Calculated properties

At the r2SCAN+rVV10 level, an amorphous solid of 100.0% C by atoms, at 2.8 g/cm³ (remark: a learned potential made the glass) shows a harmonic cV at 100 K of 0.0766 kJ/(kg K), a harmonic cV at 150 K of 0.201 kJ/(kg K), a harmonic cV at 200 K of 0.359 kJ/(kg K), a harmonic cV at 250 K of 0.531 kJ/(kg K), a harmonic cV at room temperature of 0.701 kJ/(kg K) and a harmonic cV at 400 K of 1.00 kJ/(kg K).
According to r2SCAN+rVV10, amorphous Sn39Al31Ga30 oxide (remark: a learned potential made the glass) has a harmonic cV at 100 K of 0.174 kJ/(kg K), a harmonic cV at 150 K of 0.274 kJ/(kg K), a harmonic cV at 200 K of 0.356 kJ/(kg K), a harmonic cV at 250 K of 0.420 kJ/(kg K), a harmonic cV at room temperature of 0.468 kJ/(kg K) and a harmonic cV at 400 K of 0.532 kJ/(kg K).